DFT results

Crystal & Space group & Functional & G-modulus [GPa] & Young's modulus [GPa] & expt. \\
\hline
Y3Pt4Ga4 & #71 & DFT (PBE) & 27.5 & 77 & - \\
Ca2Co4GaP3 & #38 & r2SCAN meta-GGA & 72 & 169 & - \\
211 MAX phase Nb2AlC & - & r2SCAN meta-GGA & 120 & 296 & shear modulus 117 GPa, Young's modulus 286 GPa \\
CuNbS3 & #62 & r2SCAN meta-GGA & 16 & 39 & - \\
LuBiO4 & #166 & DFT (PBE) & 67 & 175 & - \\
Ce5Pa & #141 & r2SCAN meta-GGA & 35.3 & 87 & - \\
Li3Zn2PN4 & #121 & r2SCAN meta-GGA & 74 & 185 & - \\
YSc2TiN4 & #139 & r2SCAN meta-GGA & 162 & 388 & - \\
VBeSi & #194 & r2SCAN meta-GGA & 98.8 & 248 & - \\
BaMg3TiN4 & #8 & r2SCAN meta-GGA & 70 & 174 & - \\
Tl2HfS3 & #12 & r2SCAN meta-GGA & 19 & 50 & - \\
CrReO4F2 & P1 & r2SCAN+U & 58.7 & 120 & - \\
K2MgNi3O8 & #12 & r2SCAN+rVV10 & 52 & 132 & - \\
MgPd2Bi & #225 & DFT (PBE) & 22 & 62 & - \\
Gd2AgAu2 & Immm & r2SCAN meta-GGA & 27 & 73 & - \\
InWO4 & P-1 & r2SCAN meta-GGA & 77 & 204 & - \\